Computed values

LDA run on TlCl (thallium chloride) in Pm-3m, No. 221 finished: bulk modulus B0 = 37 GPa; vs experimental value: bulk modulus 23.56 GPa (cubic)
PBEsol run on AgCu3Ni2Sn2 in Amm2, No. 38 finished: N(E) within ~0.2 eV of EF = 0.459 states/eV per atom